| Compound | Case | Functional | Remark | Result |
|---|---|---|---|---|
| a-In2O3 | O atom (bonded to 4 In; 2.69 Å from the defect) at an O vacancy (charge +2; the missing O was bonded to 4 In; nearest metals In at 2.2 Å, In at 2.4 Å, In at 2.4 Å, In at 2.7 Å and In at 4.0 Å) | r2SCAN | such values missed their lab check; a learned potential made the glass | nuclear quadrupole coupling constant C_Q of ¹⁷O 3.53 MHz; electric-field-gradient (EFG) asymmetry η 0.30 |
| a-InGaZnO4 | O atom (neighbours Ga at 1.96 Å (which has 5 O), Ga at 2.07 Å (5 O), In at 2.21 Å (5 O), In at 2.22 Å (6 O); 3.74 Å from the defect) at interstitial H (charge -1; as H on metal; nearest metals Ga at 1.7 Å, Zn at 1.8 Å, Ga at 2.9 Å, Zn at 2.9 Å and Ga at 3.2 Å) | r2SCAN | such values missed their lab check; a learned potential made the glass; usually not the lowest form at this charge | nuclear quadrupole coupling constant C_Q of ¹⁷O 1.85 MHz; electric-field-gradient (EFG) asymmetry η 0.57 |
| amorphous In-Ga-Zn oxide (In:Ga:Zn = 5:1:6) | O atom (bonded to 3 In and 1 Zn at 1.98 to 2.35 Å), defect-free, quenched sample 2 | r2SCAN with semicore states | such values missed their lab check; a learned potential made the glass | nuclear quadrupole coupling constant C_Q of ¹⁷O -3.51 MHz |
| In-Ga-Zn oxide (amorphous, 2:1:1 metal atomic ratio) | O atom (bonded to 3 In and 1 Zn; to 2 In and 1 Zn without the defect; 3.61 Å from the defect) at interstitial H (charge -1; as a hydroxyl; nearest metals Ga at 2.4 Å, In at 2.7 Å, In at 2.7 Å, In at 2.8 Å and In at 2.8 Å) | HSE06 on r2SCAN geometries | such values missed their lab check; a learned potential made the glass; metals trap two of the electrons, and in HSE06 such forms are almost never as stable as charge +1 | nuclear quadrupole coupling constant C_Q of ¹⁷O 3.87 MHz |
| amorphous In-Ga-Zn oxide (In:Ga:Zn = 1:3:2) | O atom (bonded to 2 In and 1 Zn at 1.92 to 2.11 Å), defect-free, quenched sample 5 | HSE06 on r2SCAN geometries | such values missed their lab check; a learned potential made the glass | nuclear quadrupole coupling constant C_Q of ¹⁷O 5.58 MHz |
| In-Ga-Zn oxide (amorphous, 2:1:2 metal atomic ratio) | O atom (bonded to 2 Ga and 1 Zn; 2.77 Å from the defect) at an O vacancy holding one H (charge -1; as H on metal; the missing O was bonded to 2 Ga and 1 Zn; nearest metals Zn at 1.7 Å, Ga at 1.8 Å, Ga at 2.6 Å, Zn at 2.9 Å and In at 3.2 Å) | r2SCAN | such values missed their lab check; a learned potential made the glass; it may ionize in a larger cell; metals trap two of the electrons, and in HSE06 such forms are almost never as stable as charge +1; includes a lasting rearrangement of the glass | nuclear quadrupole coupling constant C_Q of ¹⁷O 4.73 MHz; electric-field-gradient (EFG) asymmetry η 0.83 |
| In-Ga-Zn oxide (amorphous, 2:3:1 metal atomic ratio) | O atom (bonded to 2 Ga and 1 Zn; 2.68 Å from the defect) at an O vacancy (charge +2; the missing O was bonded to 1 In and 2 Ga; nearest metals Ga at 2.2 Å, In at 2.3 Å, Ga at 2.4 Å, Ga at 3.4 Å and Zn at 3.5 Å) | HSE06 on r2SCAN geometries | such values missed their lab check; a learned potential made the glass | nuclear quadrupole coupling constant C_Q of ¹⁷O 5.04 MHz |
| amorphous In-Zn oxide (In:Zn = 1:1) | O atom (bonded to 3 In and 1 Zn; 3.94 Å from the defect) at an O vacancy (charge +2; the missing O was bonded to 2 In and 2 Zn; nearest metals Zn at 2.3 Å, In at 2.5 Å, In at 2.7 Å, Zn at 3.1 Å and Zn at 3.2 Å) | LAK on r2SCAN geometries | such values missed their lab check; a learned potential made the glass | nuclear quadrupole coupling constant C_Q of ¹⁷O 2.94 MHz |
| In-Ga-Zn oxide (amorphous, 1:1:2 metal atomic ratio) | O atom (bonded to 3 In and 1 Zn; 2.14 Å from the defect) at an O vacancy (charge +2; the missing O was bonded to 3 In and 1 Zn; nearest metals In at 2.1 Å, In at 2.2 Å, Zn at 2.4 Å, In at 2.8 Å and Zn at 3.5 Å) | r2SCAN | such values missed their lab check; a learned potential made the glass; includes a lasting rearrangement of the glass | nuclear quadrupole coupling constant C_Q of ¹⁷O 1.34 MHz; electric-field-gradient (EFG) asymmetry η 0.20 |
| amorphous In-Ga mixed oxide with a molar In-to-Ga ratio of 1:1 | O atom (bonded to 2 In and 2 Ga at 1.89 to 2.26 Å), quenched, defect-free, sample ID 4 | HSE06 on r2SCAN geometries | such values missed their lab check; a learned potential made the glass | nuclear quadrupole coupling constant C_Q of ¹⁷O 2.14 MHz |
| In-Ga-Zn oxide (amorphous, 1:1:4 metal atomic ratio) | O atom (bonded to 1 In and 3 Zn; 3.90 Å from the defect) at an O vacancy (charge +2; the missing O was bonded to 1 Ga and 3 Zn; nearest metals Zn at 2.2 Å, Zn at 2.4 Å, Ga at 2.4 Å, Zn at 2.6 Å and Ga at 3.1 Å) | r2SCAN | such values missed their lab check; a learned potential made the glass | nuclear quadrupole coupling constant C_Q of ¹⁷O -3.30 MHz; electric-field-gradient (EFG) asymmetry η 0.04 |
| In-Ga-Zn oxide (amorphous, 4:2:3 metal atomic ratio) | O atom (of a hydroxyl; neighbours In at 2.11 Å (which has 6 O), Zn at 2.17 Å (5 O), In at 2.27 Å (6 O); H at 1.003 Å; 1.0 Å from the defect) at interstitial H (charge -1; as a hydroxyl; nearest metals In at 2.6 Å, In at 2.8 Å, Zn at 2.8 Å, In at 2.9 Å and Zn at 3.0 Å) | r2SCAN | such values missed their lab check; a learned potential made the glass; it may ionize in a larger cell; metals trap two of the electrons, and in HSE06 such forms are almost never as stable as charge +1 | nuclear quadrupole coupling constant C_Q of ¹⁷O -4.50 MHz; electric-field-gradient (EFG) asymmetry η 0.39 |
| amorphous In-Ga-Zn oxide (In:Ga:Zn = 3:1:2) | O atom (bonded to 3 In at 2.03 to 2.20 Å), defect-free, quenched sample 6 | HSE06 on r2SCAN geometries | such values missed their lab check; a learned potential made the glass | nuclear quadrupole coupling constant C_Q of ¹⁷O 3.16 MHz |
| amorphous In-Zn mixed oxide with a molar In-to-Zn ratio of 2:1 | O atom (bonded to 2 In and 2 Zn; 3.80 Å from the defect) at interstitial H (charge -1; as a hydroxyl; nearest metals Zn at 2.5 Å, Zn at 2.6 Å, In at 2.6 Å, In at 2.6 Å and In at 2.8 Å) | r2SCAN | such values missed their lab check; a learned potential made the glass; it may ionize in a larger cell; metals trap two of the electrons, and in HSE06 such forms are almost never as stable as charge +1; includes a lasting rearrangement of the glass | nuclear quadrupole coupling constant C_Q of ¹⁷O -2.92 MHz; electric-field-gradient (EFG) asymmetry η 0.77 |
| amorphous In-Ga-Zn oxide (In:Ga:Zn = 4:1:1) | O atom (bonded to 3 In at 2.05 to 2.07 Å), defect-free, quenched sample 4 | r2SCAN | such values missed their lab check; a learned potential made the glass | nuclear quadrupole coupling constant C_Q of ¹⁷O 6.04 MHz; electric-field-gradient (EFG) asymmetry η 0.33 |
| amorphous In-Zn mixed oxide with a molar In-to-Zn ratio of 1:2 | O atom (bonded to 3 In and 1 Zn at 1.97 to 2.40 Å), quenched, defect-free, sample ID 1 | r2SCAN | such values missed their lab check; a learned potential made the glass | nuclear quadrupole coupling constant C_Q of ¹⁷O 2.83 MHz; electric-field-gradient (EFG) asymmetry η 0.49 |